Calculated properties

With hybrid DFT (HSE06), we obtain for Mo<sub>Hf</sub> in monoclinic hafnium dioxide (P2<sub>1</sub>/c, No. 14) (charge +1, spin 1/2, about C1 symmetry, nucleus: O with 1 Mo at 1.93 Å and 2 Hf at 2.13 to 2.21 Å, 1.93 Å from the atom with the most spin) an isotropic ¹⁷O hyperfine coupling a of 0.26 MHz, an axial ¹⁷O hyperfine coupling b (A∥ = a + 2b) of -6.94 MHz, a quadrupole coupling eQVzz/h of ¹⁷O of -3.19 MHz, a field-gradient asymmetry η of 0.43, a net spin on the atom (in its Voronoi cell) of 0.032 electrons and a net p spin on the atom (in its PAW sphere) of 0.013 electrons.

Calculations on Au<sub>i</sub> in α-quartz silicon dioxide (charge +2, spin 1/2, about C2 symmetry, nucleus: O with 2 Si at 1.64 to 1.66 Å, 2.47 Å from the atom with the most spin, mean of 2 alike) with r2SCAN on HSE06 geometries (remark: in a test radical the isotropic part was over 25% off the all-electron value) yield an isotropic ¹⁷O hyperfine coupling a of -33.5 MHz and an axial ¹⁷O hyperfine coupling b (A∥ = a + 2b) of -14.7 MHz.

Calculations on C on O's site in α-Al2O3 (R-3c) (charge -1, spin 1/2, about C2 symmetry, nucleus: O with 4 Al at 1.80 to 2.09 Å, 2.64 Å from the atom with the most spin, mean of 2 alike) with hybrid DFT (HSE06) yield an isotropic ¹⁷O hyperfine coupling a of -1.57 MHz, an axial ¹⁷O hyperfine coupling b (A∥ = a + 2b) of -1.25 MHz, a net spin on the atom (in its Voronoi cell) of 0.005 electrons and a net p spin on the atom (in its PAW sphere) of 0.003 electrons.